Calculated properties

A free-standing 2D crystal of Bi5S2SbTe7 (Cm) (1-layer slab) was studied in HISS, where its calculated E_gap equals 1.55 eV.
Within r2SCAN, the neutral point defect Au_Ge (site 2 of 3) in Au3Ge4La2Mn (P-4m2) (30-atom simulation cell) is found to have a DOS near EF (about ±0.4 eV) of 0.323 states/eV per atom, a degree of spin polarisation around EF of 7.97 %, a cell spin magnetic moment of 12.47 μ_B and a largest atomic spin magnetic moment of 4.085 μ_B.
AlAs4Ga5Sb2 (Pmm2) was studied in r2SCAN, where its ΔHf equals -0.37 eV atom⁻¹.
NaH2I (P21/m) was studied in N12, where its average electron effective mass equals 0.51 m_0.
The point defect N_C in CMn2Zn (R-3m) (on 1 of 7 sublattice sites) was studied in r2SCAN, where its substitution energy E_sub equals -0.63 eV.
the La6NbO12(11-20) surface (R-3) (10.2-Å-thick slab) was studied in r2SCAN+D3(BJ)-ATM, where its surface energy equals 1.09 J m⁻².
SrScAgSe3 (Cmcm) was studied in PBEsol, where its E_onset (α = 10 μm⁻¹) equals 1.953 eV, its power reflection coefficient at 589 nm equals 37.23 %, its n at 589 nm equals 3.916, its extinction coefficient k at 589 nm equals 0.887, its n at 193 nm equals 1.977 and its extinction coefficient k at 193 nm equals 1.905.
The point defect Re_Zn in zincblende zinc monosulfide (F-43m) (12.5% Re-doped) was studied in WC, where its cell spin magnetic moment equals 0.975 μ_B and its largest atomic spin magnetic moment equals 0.503 μ_B.
Within SOGGA, ordered Ga0.7Al0.3 (C2/m) is found to have a DOS near EF (about ±0.2 eV) of 0.372 states/eV per atom.
Within HISS, the Co8N(111) surface (Fm-3m) (8.2-Å-thick slab) (remark: doubtful: the run may have ended in a false, metastable or unconverged electronic or spin state) is found to have a largest atomic spin magnetic moment of 2.200 μ_B.
The (110) surface of MgO2 (Pa-3) (5.1 Å film) was studied in r2SCAN, where its surface energy equals 2.04 J m⁻².
Within HISS, the (001) surface of CuPtSb (Cmce) (9.7 Å film) is found to have a calculated E_gap of 0.00 eV.